orthorhombic Ca2Pd4Sn3 (Cmce) / DFT-r2SCAN / ε_2^inter(0.5 eV) 88 / ε_2^inter(0.75 eV) 62 / ε_2^inter(1 eV) 39 / ε_2^inter(1.25 eV) 26 / ε_2^inter(1.5 eV) 18 / ε_2^inter(2 eV) 9.7
tetragonal TaPd5As (P4/mmm) / DFT-r2SCAN / ε_2^inter(3 eV) 19 / ε_2^inter(5 eV) 8.8
Ac2RhCl (R-3m) / r²SCAN+rVV10 / ε_2^inter(0.5 eV) 53 / ε_2^inter(0.75 eV) 23 / ε_2^inter(1 eV) 19 / ε_2^inter(1.25 eV) 12 / ε_2^inter(1.5 eV) 7.5 / ε_2^inter(2 eV) 7.2
YRh3 (R-3m) / DFT-r2SCAN / ε_2^inter(0.5 eV) 88 / ε_2^inter(0.75 eV) 69 / ε_2^inter(1 eV) 58 / ε_2^inter(1.25 eV) 50 / ε_2^inter(1.5 eV) 41 / ε_2^inter(2 eV) 26
tetragonal Mn2Fe4Ga2C (P4/mmm) / DFT-r2SCAN / ε_2^inter(0.5 eV) 49 / ε_2^inter(0.75 eV) 38 / ε_2^inter(1 eV) 28 / ε_2^inter(1.25 eV) 24 / ε_2^inter(1.5 eV) 25 / ε_2^inter(2 eV) 20
trigonal TiVGeC (P-3m1) / DFT-r2SCAN / ε_2^inter(3 eV) 16 / ε_2^inter(5 eV) 15
hexagonal Mg2Ir12P7 (P-6) / DFT-r2SCAN / ε_2^inter(3 eV) 18 / ε_2^inter(5 eV) 11
orthorhombic AuIn4 (Ccce) / DFT-r2SCAN / ε_2^inter(0.5 eV) 140 / ε_2^inter(0.75 eV) 88 / ε_2^inter(1 eV) 58 / ε_2^inter(1.25 eV) 44 / ε_2^inter(1.5 eV) 43 / ε_2^inter(2 eV) 22
TaNb2W (F-43m) / DFT-r2SCAN / ε_2^inter(3 eV) 20 / ε_2^inter(5 eV) 24
hexagonal YNi5 (P6/mmm) / DFT-r2SCAN / ε_2^inter(0.5 eV) 78 / ε_2^inter(0.75 eV) 57 / ε_2^inter(1 eV) 44 / ε_2^inter(1.25 eV) 33 / ε_2^inter(1.5 eV) 28 / ε_2^inter(2 eV) 22
tetragonal Sr2Ag3InSb4 (P-4m2) / r²SCAN+rVV10 / ε_2^inter(0.5 eV) 12 / ε_2^inter(0.75 eV) 6.9 / ε_2^inter(1 eV) 9.9 / ε_2^inter(1.25 eV) 8.0 / ε_2^inter(1.5 eV) 8.1 / ε_2^inter(2 eV) 13
TaNb2W2Mo4 (C2/m) / DFT-r2SCAN / ε_2^inter(0.5 eV) 54 / ε_2^inter(0.75 eV) 41 / ε_2^inter(1 eV) 33 / ε_2^inter(1.25 eV) 34 / ε_2^inter(1.5 eV) 31 / ε_2^inter(2 eV) 25
trigonal YGaI (P-3m1) / r²SCAN+rVV10 / ε_2^inter(3 eV) 7.2 / ε_2^inter(5 eV) 5.3
tetragonal LaCu2GaGe (P4/nmm) / DFT-r2SCAN / ε_2^inter(3 eV) 12 / ε_2^inter(5 eV) 8.1
HfRu4Zn2Ge (P4/mmm) / DFT-r2SCAN / ε_2^inter(3 eV) 16 / ε_2^inter(5 eV) 11
cubic NbVW2 (F-43m) / DFT-r2SCAN / ε_2^inter(0.5 eV) 53 / ε_2^inter(0.75 eV) 29 / ε_2^inter(1 eV) 22 / ε_2^inter(1.25 eV) 25 / ε_2^inter(1.5 eV) 27 / ε_2^inter(2 eV) 24